DFT results

Formula  Symmetry  System  Functional  Remark  Result
m-NbLaO4  -  Pd atom occupying a Nb lattice site, 1 of 4 replaced  r2SCAN+D3(BJ)  -  total magnetic moment per cell 1 μ_B; largest local spin magnetic moment μ_spin 0.311 μ_B
MoCuO4-III  -  Hf atom occupying a Cu lattice site, 1 of 4 replaced  DFT (PBEsol)  not the ground state  density of states within about 0.4 eV of the Fermi energy 0.283 states/eV per atom; near-EF spin polarization -47.33 %; total magnetic moment per cell 1 μ_B; largest local spin magnetic moment μ_spin 0.272 μ_B
Y4As3Te  Pmmm  Se atom occupying a Te lattice site, 1 of 4 replaced  PET-OMAD-S (machine-learned potential)  -  substitutional energy -1.1 eV
Sn2Al3RuY3  P31m  -  DFT (r2SCAN)  -  density of states within about 0.4 eV of the Fermi energy 0.314 states/eV per atom
SnSi6C  Cm  (010) surface, 3.6 Å film  rev-vdW-DF2  doubtful: it includes the strain energy of another functional's geometry  surface formation energy 1.0 J/m²
Co2TiP2  P-3m1  (11-20) surface plane, 7.2 Å slab  PET-OMat-S (machine-learned potential)  -  surface formation energy 1.8 J/m²
BiNbTi2Zr4  Amm2  -  DFT (PBEsol)  -  ΔEf -0.1 eV/atom
ordered Hf0.5Zr0.5N  Pmmn  -  MACE-MPA-0 (machine-learned potential)  -  isotropic shear modulus μ (Hill approximation) 148.9 GPa; E_VRH 372.7 GPa; VRH Poisson's ratio 0.251; longitudinal wave speed cL in a polycrystal 6.580 km s⁻¹; vt (polycrystal) 3.793 km s⁻¹; Debye characteristic temperature from elastic data 548.6 K